First-principles data

r²SCAN+rVV10, with independent particles run on In3Sb2Te in Immm finished: extinction coefficient κ of the film at a wavelength of 193 nm = 2.03, refractive index n of the film at 193 nm = 1.06
r²SCAN+rVV10, with independent particles run on Li3Mg2Sn3 in Immm finished: extinction coefficient κ of the film at a wavelength of 193 nm = 1.88, refractive index n of the film at 193 nm = 0.42
r²SCAN, with independent particles run on TiVW₂ in Immm finished: extinction coefficient κ of the film at a wavelength of 193 nm = 2.90, refractive index n of the film at 193 nm = 0.93, film thickness required to reach an optical density of 3 at 193 nm = 38 nm
r²SCAN, with independent particles run on Lu₂Ni₁₂As₇ in P6̄ finished: extinction coefficient κ of the film at a wavelength of 193 nm = 1.78, refractive index n of the film at 193 nm = 1.95, film thickness required to reach an optical density of 3 at 193 nm = 59 nm
r²SCAN with the gap of HSE06, with independent particles run on BaSrZnWO₆ in F4̄3m finished: extinction coefficient κ of the film at a wavelength of 193 nm = 1.50, refractive index n of the film at 193 nm = 2.23
r²SCAN with the gap of HSE06, with independent particles run on CsGdCdSe₃ in Cmcm finished: extinction coefficient κ of the film at a wavelength of 193 nm = 1.54, refractive index n of the film at 193 nm = 2.12
r²SCAN+U with the gap of HSE06, with independent particles run on LiFeSi2O6 in C2/c finished: extinction coefficient κ of the film at a wavelength of 193 nm = 0.40, refractive index n of the film at 193 nm = 1.65
r²SCAN+U with the gap of HSE06, with independent particles run on layered LiCrO₂ in R3̄m finished: extinction coefficient κ of the film at a wavelength of 193 nm = 0.29, refractive index n of the film at 193 nm = 2.47
r²SCAN, with independent particles run on CoIn in P6/mmm finished: extinction coefficient κ of the film at a wavelength of 193 nm = 2.10, refractive index n of the film at 193 nm = 1.21, film thickness required to reach an optical density of 3 at 193 nm = 53 nm
r²SCAN with the gap of HSE06, with independent particles run on GaSbO₄ in Cmmm finished: extinction coefficient κ of the film at a wavelength of 193 nm = 0.32, refractive index n of the film at 193 nm = 2.15
r²SCAN with the gap of HSE06, with independent particles run on ordered Ga₁.₅Al₀.₅O₃ in R3̄ finished: extinction coefficient κ of the film at a wavelength of 193 nm = 0.18, refractive index n of the film at 193 nm = 2.18
r²SCAN+rVV10, with independent particles run on MgBi₂ in C2/m finished: extinction coefficient κ of the film at a wavelength of 193 nm = 2.09, refractive index n of the film at 193 nm = 0.66, film thickness required to reach an optical density of 3 at 193 nm = 55 nm
r²SCAN with the gap of HSE06, with independent particles run on Mg₂TiO₂(BO₃) in Pbam finished: extinction coefficient κ of the film at a wavelength of 193 nm = 0.01, refractive index n of the film at 193 nm = 2.07
r²SCAN, with independent particles run on Ti₄O in Pmmm finished: extinction coefficient κ of the film at a wavelength of 193 nm = 1.77, refractive index n of the film at 193 nm = 0.86
r²SCAN+rVV10 with the gap of HSE06, with independent particles run on Bi₂Ge₂S₅ in P3̄m1 finished: extinction coefficient κ of the film at a wavelength of 193 nm = 1.92, refractive index n of the film at 193 nm = 0.82
r²SCAN with the gap of HSE06, with independent particles run on calcite-type FeBO₃ finished: extinction coefficient κ of the film at a wavelength of 193 nm = 0.66, refractive index n of the film at 193 nm = 1.53
r²SCAN+U with the gap of HSE06, with independent particles run on Mg₂VO₃ in P3̄m1 finished: extinction coefficient κ of the film at a wavelength of 193 nm = 0.09, refractive index n of the film at 193 nm = 2.01
r²SCAN, with independent particles run on Ti₂AgC in P6₃/mmc finished: extinction coefficient κ of the film at a wavelength of 193 nm = 2.26, refractive index n of the film at 193 nm = 1.58
r²SCAN, with independent particles run on PrPdGa in Pnma finished: extinction coefficient κ of the film at a wavelength of 193 nm = 1.62, refractive index n of the film at 193 nm = 1.23, film thickness required to reach an optical density of 3 at 193 nm = 69 nm
r²SCAN, with independent particles run on Pr2Ni3Rh in R-3m finished: extinction coefficient κ of the film at a wavelength of 193 nm = 1.99, refractive index n of the film at 193 nm = 0.96, film thickness required to reach an optical density of 3 at 193 nm = 57 nm
r²SCAN+rVV10, with independent particles run on Pd₇InGa₂ in I4/mmm finished: extinction coefficient κ of the film at a wavelength of 193 nm = 1.38, refractive index n of the film at 193 nm = 1.23, film thickness required to reach an optical density of 3 at 193 nm = 80 nm
r²SCAN, with independent particles run on CaCu₄In in F4̄3m finished: extinction coefficient κ of the film at a wavelength of 193 nm = 1.91, refractive index n of the film at 193 nm = 1.09, film thickness required to reach an optical density of 3 at 193 nm = 59 nm
r²SCAN+rVV10, with independent particles run on La3Sb2O in Pnma finished: extinction coefficient κ of the film at a wavelength of 193 nm = 2.06, refractive index n of the film at 193 nm = 1.69
r²SCAN with the gap of HSE06, with independent particles run on ilmenite NiTiO3 in R-3 finished: extinction coefficient κ of the film at a wavelength of 193 nm = 1.00, refractive index n of the film at 193 nm = 2.36, film thickness required to reach an optical density of 3 at 193 nm = 104 nm
r²SCAN, with independent particles run on quadruple perovskite LaCu₃Fe₄O₁₂ finished: extinction coefficient κ of the film at a wavelength of 193 nm = 0.72, refractive index n of the film at 193 nm = 1.63
r²SCAN, with independent particles run on Cu finished: extinction coefficient κ of the film at a wavelength of 193 nm = 1.64, refractive index n of the film at 193 nm = 1.05
r²SCAN, with independent particles run on SrNi₂Ge₂ in I4/mmm finished: extinction coefficient κ of the film at a wavelength of 193 nm = 1.54, refractive index n of the film at 193 nm = 1.57
r²SCAN, with independent particles run on BaPtSn₂ in Cmcm finished: extinction coefficient κ of the film at a wavelength of 193 nm = 2.01, refractive index n of the film at 193 nm = 1.39
r²SCAN, with independent particles run on Fe₃Ni₁₃ in P4/mmm finished: extinction coefficient κ of the film at a wavelength of 193 nm = 1.72, refractive index n of the film at 193 nm = 1.38, film thickness required to reach an optical density of 3 at 193 nm = 64 nm
r²SCAN, with independent particles run on CoAl₆Si₂ in P6̄2m finished: extinction coefficient κ of the film at a wavelength of 193 nm = 2.52, refractive index n of the film at 193 nm = 0.56
r²SCAN, with independent particles run on lithiated spinel LiTiO₂ finished: extinction coefficient κ of the film at a wavelength of 193 nm = 0.52, refractive index n of the film at 193 nm = 2.41, film thickness required to reach an optical density of 3 at 193 nm = 200 nm
r²SCAN, with independent particles run on ScMg₃Rh₄ in R3̄m finished: extinction coefficient κ of the film at a wavelength of 193 nm = 1.78, refractive index n of the film at 193 nm = 1.09, film thickness required to reach an optical density of 3 at 193 nm = 63 nm